{"formula": "clean bixbyite In2O3(111) surface", "case": "surface In atom (bonded to 5 O, and to F of the adsorbate; 0.8 Å below the adsorbate-free surface's top heavy atom; one of 2 alike) beside reacted HF (split into F (on In) and H (on O)), adsorption density 0.56 nm⁻²", "xc": "r2SCAN on r2SCAN+rVV10 geometries", "remark": "other products may be lower", "ground-state Bader charge of In [e]": 1.97, "QTAIM charge of In in the presence of the core hole, including the hole's charge [e]": 2.41, "peak-to-peak variation of the initial-state indium 3d5/2 shift among like atoms [eV]": 0.13}